[HSE06+D3(BJ)] 1T-TaSe2 (space group P-3m1): density of states N(E) averaged over approximately EF ± 0.4 eV = 0.384 states/eV per atom
[HSE06] Ag2 Mn1 Sb1 Se4 (space group Pmn21, #31), Bi_Se (site 1 of 3), 6.25% Bi-doped (remark: doubtful: the cells may be in different spin or electronic states, so their differences needn't come from the stated change): M_tot per cell = 16.76 μB, maximum spin magnetic moment on a single atom = 4.304 μB
[PBEsol+DMFT] titanium tungsten carbide (Ti2W2C3) (space group C2/m, #12): largest screened d-shell local moment in the paramagnetic phase = 0.000 μB, largest instantaneous d-electron local moment = 1.528 μB, quasiparticle mass enhancement 1/Z = 1.027
[PBEsol] Co4CuAgSn8 intermetallic (space group C2/m, #12): enthalpy of formation = -0.09 eV atom⁻¹